First-principles data

Formula & Case & Functional & Remark & Result \\
\hline
reaction Co(acac)3* → Co(acac)2* + acac* on Co/Si-terminated CoSi(100) precovered with 14.1 Si per nm² & 1.56 nm² cell, acac: acetylacetonate & harmonic transition-state theory on r2SCAN+rVV10//rev-vdW-DF2 & the same calculation in rev-vdW-DF2 missed its lab check on clean surfaces' barriers; the energy of spin polarization is rev-vdW-DF2's; the slab's lower magnetic state isn't used; may be too fast, as any rise to the separated fragments isn't counted & log10 of the reaction probability per collision from the gas (300 °C) -2.5 \\
surface reaction CH3CH(CH3)OH(ads) → CH3CH(CH2)OH(ads) + H(ads) on Ir(111) precovered with 1.9 ethylcyclopentadienyl groups per nm² & lateral cell area: 1.61 nm² & harmonic transition-state theory on optB88-vdW//rev-vdW-DF2 & the same calculation in rev-vdW-DF2 missed its lab check on clean surfaces' barriers; any barrier to entering the layer is left out; may be too fast, as any rise to the separated fragments isn't counted & log10 of the reaction probability per collision from the gas (300 °C, if the layer doesn't block it) -4.9 \\
Mo(N(CH3)2)4* -> Mo(CH3NCH2)(N(CH3)2)3* + H* on Mo(321) with 6.6×10¹⁴ CO cm⁻² preadsorbed & lateral cell area: 1.67 nm² & harmonic transition-state theory on rev-vdW-DF2 & this method missed its lab check on clean surfaces' barriers; may be too fast, as any rise to the separated fragments isn't counted & log10 of the reaction probability per collision from the gas (300 °C, if the layer doesn't block it) 0.0 \\
SiH2Cl2* → SiHCl2* + H* step on a NiSi(111) slab with Ni/Si termination and 1.9 Me-amd per nm² already adsorbed & 1.54 nm² cell, Me-amd: N,N'-dimethylacetamidinate & harmonic transition-state theory on RPBE//rev-vdW-DF2 & the barrier may be too high, as the path starts above the reactants' lowest state; the layer rearranges into a higher form than its reference, and a lower one may exist; the search may have missed a lower arrangement of the layer; the saddle is mainly another motion than the bond's breaking & log10 of the reaction probability per collision from the gas (300 °C, if the layer doesn't block it) -5.7 \\
the reaction MoF6* → MoF5* + F* on Si-terminated tetragonal MoSi2(112) precovered with 4.8 I per nm² & 1.24 nm² cell & harmonic transition-state theory on RPBE//rev-vdW-DF2 & the surface itself rearranges; the layer rearranges into a higher form than its reference, and a lower one may exist; any barrier to entering the layer is left out; may be too fast, as any rise to the separated fragments isn't counted & log10 of the reaction probability per collision from the gas (300 °C, if the layer doesn't block it) -8.7 \\
CH3CH2I* → C2H5* + I*, Ru(0001), 1.9 chd nm⁻² precoverage & 1.59 nm² cell, chd: 1,3-cyclohexadiene & harmonic transition-state theory on optB88-vdW//rev-vdW-DF2 & the same calculation in rev-vdW-DF2 missed its lab check on clean surfaces' barriers; any barrier to entering the layer is left out; further bonds break past the saddle & log10 of the reaction probability per collision from the gas (300 °C, if the layer doesn't block it) 0.0 \\
reaction Sc(Me-amd)Cp2* → Sc(Me-amd)(Cp)* + (Cp)* on Al/Sc-terminated Al3Sc(111) precovered with 6.9 H per nm² & 2.03 nm² cell, Me-amd: N,N'-dimethylacetamidinate & harmonic transition-state theory on optB88-vdW//rev-vdW-DF2 & the same calculation in rev-vdW-DF2 missed its lab check on clean surfaces' barriers; the search may have missed a lower arrangement of the layer; the barrier may be far too high, as the top wasn't joined to the reactant; any barrier to entering the layer is left out; no saddle, as the path falls straight to the products; may be too fast, as any rise to the separated fragments isn't counted & log10 of the reaction probability per collision from the gas (300 °C, if the layer doesn't block it) -4.5 \\
step SiHCl3* → SiHCl2* + Cl* on O-precovered CsCl-type RuSi(110) (Ru/Si termination, 12.3 O nm⁻²) & lateral cell area: 0.97 nm² & harmonic transition-state theory on optB88-vdW//rev-vdW-DF2 & the same calculation in rev-vdW-DF2 missed its lab check on clean surfaces' barriers; the layer has a lower arrangement that the search missed; the barrier may be too high, as the path starts above the reactants' lowest state; the surface itself rearranges; counts from the reactant's rearranged layer; the top may be too high, as its layer is in a higher form than the reactant's; the search may have missed a lower arrangement of the layer; may include a further rebuilding of the surface & log10 of the reaction probability per collision from the gas (300 °C, if the layer doesn't block it) -25.9 \\